DFT results

AgAl (P-3m1, No. 164) / PBE / Fermi velocity averaged over the Fermi surface 8.842 10⁵ m/s
LiYTe2 (R-3m, No. 166) / LDA / single-crystal elastic constant C13 23.28 GPa / single-crystal elastic constant C33 62.55 GPa / single-crystal elastic constant C44 20.79 GPa / Poisson's ratio ν_H in the Hill approximation 0.251 / polycrystalline P-wave velocity 3.604 km s⁻¹ / polycrystalline transverse sound velocity 2.077 km s⁻¹
AlBNP (P3m1, No. 156), external pressure of 8 GPa / WC / atomic volume 11.0 Å^3/atom
ordered Ti0.5Zr0.5N (P-6m2, No. 187) / PBEsol (remark: doubtful) / Fermi velocity averaged over the Fermi surface 4.300 10⁵ m/s